{"compound": "AlN (wurtzite), Zn content 8.33% and Ti content 8.33% of cation sites", "system": "(0001) film, -3% biaxial strain, one Al40Zn4Ti4N48 SQS", "method": "DFT-r2SCAN", "remark": "the same calculation in r2SCAN+rVV10 missed its lab check", "ε_∞,⊥": 4.64, "high-frequency relative permittivity ε_∞ along c": 5.08}
{"compound": "AlN (wurtzite), Mg content 16.7% and Ta content 8.33% of cation sites", "system": "(0001) film, +2% biaxial strain, one Al36Mg8Ta4N48 SQS", "method": "DFT (LDA)", "remark": "the same calculation in r2SCAN+rVV10 missed its lab check", "ε_∞,⊥": 4.95, "high-frequency relative permittivity ε_∞ along c": 5.27}
{"compound": "Ga-substituted wurtzite Al0.83Sc0.17N (16.7% cation-site substitution)", "system": "relaxed lattice parameters and positions (zero stress), one Al32Sc8Ga8N48 SQS, no configurational averaging", "method": "DFT-PBEsol", "remark": "the same calculation in r2SCAN+rVV10 missed its lab check", "ε_∞,⊥": 5.19, "high-frequency relative permittivity ε_∞ along c": 5.43}
{"compound": "AlN (wurtzite), Be content 4.17% and Sn content 4.17% of cation sites", "system": "relaxed lattice parameters and positions (zero stress), one Al44Be2Sn2N48 SQS, no configurational averaging", "method": "DFT-PBEsol", "remark": "the same calculation in r2SCAN+rVV10 missed its lab check", "ε_∞,⊥": 4.69, "high-frequency relative permittivity ε_∞ along c": 4.93}